Simulation summary

PET-OMat-S (machine-learned potential) gives neutral antisite aluminum on the arsenic sublattice (AlAs) (next to 3 In and 3 Sc) in trigonal ScInAlAs3 [P3m1] (pure-element reservoirs, 24-atom supercell) a formation enthalpy of 1.88 eV. rVV10 predicts that a neutral germanium-site vacancy (VGe) in orthorhombic ordered Sn0.5Ge0.5Se [Pmc2_1] (pure-element reservoirs, 32-atom supercell) has a formation enthalpy of 1.62 eV. MACE-MPA-0 (machine-learned potential) gives the neutral hydrogen interstitial (H_i) in tetragonal Ba2TiNbO6 [P4/mmm] (pure-element reservoirs, 30-atom supercell) a formation enthalpy of 0.92 eV. DFT-PBEsol gives a neutral boron-site vacancy (VB) in calcite-type GaBO3 (pure-element reservoirs, 40-atom supercell) a formation enthalpy of 10.62 eV. DFT (r2SCAN) gives neutral interstitial zirconium (Zr_i) in tetragonal Pb2ZrTiO6 [I4mm] (pure-element reservoirs, 30-atom supercell) (remark: doubtful: it includes the strain energy of another functional's geometry) a formation enthalpy of 0.59 eV. DFT-PBEsol gives neutral antisite hafnium on the zirconium sublattice (HfZr) in hexagonal ordered Hf0.5Zr0.5N [P-6m2] (pure-element reservoirs, 36-atom supercell) a formation enthalpy of 0.01 eV. MACE-MPA-0 (machine-learned potential) gives a neutral carbon-site vacancy (VC) in monoclinic Hf3CN2 [P2_1/m] (pure-element reservoirs, 24-atom supercell) a formation enthalpy of 2.30 eV.